## c-diindium trioxide, indium-site magnesium, charge -1, S6 symmetry, local vibrational mode: the only one, in a phonon gap
RPBE at r2SCAN's lattice results
remark: its lab check passed, but had no case like this; may lie within the host's longitudinal optical band
ν_harm: 272 cm^-1

## α-Al2O3 [R-3c], N on O's site next to Si on Al's site, charge -2, C1 symmetry, local vibrational mode: the only one, shared by the defect's N and Si
RPBE at r2SCAN's lattice results
remark: its lab check passed, but had no case like this
ν_harm: 985 cm^-1

## hexagonal lanthanum sesquioxide, hydrogen–hydrogen complex (H_i–H_i), charge 0, C2h symmetry, local vibrational mode: the 4th highest of 4, a hindered rotation of H2, far from harmonic
r²SCAN results
ν_harm: 685 cm^-1

## 4H-carborundum, beryllium–phosphorus complex (Be_Si–P_Si), 4H polytype, charge 0, C1 symmetry, local vibrational mode: the 3rd highest of 3, mainly a stretch of C-Be, in a phonon gap
r²SCAN results
remark: its lab check passed, but had no case like this
ν_harm: 673 cm^-1
harmonic wavenumber for ¹²C → ¹³C isotopic substitution at a site 1.78 Å from the P atom of the defect: 660 cm^-1

## amorphous SiO2 with 4.1 OH/nm², gain peak (mostly the O-H stretch of OH bonded to Si) in the infrared difference spectrum (after less before, reacting groups only, field normal to the surface, 20 cm-1 line width) of the step (O)2Hf(NEtMe)2* + H2O → (O)2Hf(NEtMe)(OH)* + HNEtMe (earlier: Hf(NEtMe)4 binds at O-H and loses NEtMe as HNEtMe, then the grafted group loses NEtMe as HNEtMe to another O-H), 1.5 nm² cell
r2SCAN+rVV10 results
remark: such values missed their lab check in r2SCAN+rVV10; one small patch, and a learned potential made the glass; the product may have lower forms
ν̃_harm: 3807 cm^-1

## Mo(110) (clean), band of the symmetric Mo-C stretch of C bonded to three Mo, O and Ru (mixed with the antisymmetric Ru-C stretch of C bonded to three Mo, O and Ru; the lower in wavenumber of 2 such; one mode per cell) at the reacting site after the step Ru(dmbd)(CO)3 → Ru(dmbd)(CO)2* + CO* (dmbd = 2,3-dimethylbutadiene), 1.1 nm² cell
r2SCAN+rVV10 results
remark: such values missed their lab check in r2SCAN+rVV10; the product may have lower forms
ν̃_harm: 541 cm^-1
harmonic freq. (deuterated, H → D): 541 cm^-1

## wurtzite aluminium nitride [#186], zirconium–hydrogen complex (Zr_Al–H_i), charge -1, Cs symmetry, local vibrational mode: the 2nd highest of 3
HSE06 at r2SCAN's lattice results
ν_harm: 1526 cm^-1

## mixed adlayer of H2S, SH and H on sphalerite-structure ZnS(110), formed by adsorbing one molecule per top-layer Zn and dissociating a third of the molecules, band of the symmetric Hf-Cl stretch of Cl bonded to Hf (mixed with the Zn-S stretch of SH bonded to Hf and Zn; one mode per cell) at the reacting site after the step S-H* + HfCl4 → S-HfCl3* + HCl, 1.2 nm² cell
r2SCAN+rVV10 results
remark: the product may have lower forms
ν̃_harm: 366 cm^-1
harmonic freq. (deuterated, H → D): 366 cm^-1

## zincblende gallium monoarsenide [#216], magnesium–lithium complex (Mg_Ga–Li_i), charge 0, C2v symmetry, local vibrational mode: the 2nd highest of 6
r²SCAN results
ν_harm: 387 cm^-1
vibrational wavenumber in the harmonic approximation using a cell with 64 sites and a single k point: 374 cm^-1
harmonic wavenumber ν̃ of the ⁶Li-labeled defect (⁶Li replacing ⁷Li): 414 cm^-1
harmonic frequency with ²⁶Mg replacing ²⁴Mg at the defect's Mg site: 387 cm^-1

## (001) facet of monoclinic HfO2 hydroxylated to 7.6 bridging OH sites per nm², band of the bend of OH bonded to two Hf (the 4th highest in wavenumber of 4 such; one mode per cell) at the reacting site after the step O-H* + MoO2Cl2 → O-MoO2Cl* + HCl, 1.1 nm² cell
r2SCAN+rVV10 results
remark: such values missed their lab check in r2SCAN+rVV10; the product may have lower forms
ν̃_harm: 670 cm^-1
harmonic freq. (deuterated, H → D): 527 cm^-1

## wurtzite zinc monoxide, aluminum–copper complex (Al_Zn–Cu_Zn), charge +1, Cs symmetry, local vibrational mode: the 4th highest of 7, mostly of atoms other than the defect's Al
r²SCAN results
remark: its lab check passed, but had no case like this
ν_harm: 656 cm^-1

## Ir(111) (clean), band of the Mo-Cl stretch of Cl bonded to Ir and Mo (one mode per cell) at the reacting site after the step MoO2Cl2 → MoOCl2* + O*, 1.0 nm² cell
PBEsol results
remark: such values missed their lab check in r2SCAN+rVV10; the product may have lower forms
ν̃_harm: 352 cm^-1